formula; symmetry; theory; remark; energy of mixing from Nb6CuP2 and Nb6CuAs2 in the P-62m structure [meV/atom]
hexagonal CuNb6AsP; P-6, hexagonal; r²SCAN; doubtful: the cell and its end members may not have kept one structure; -24.45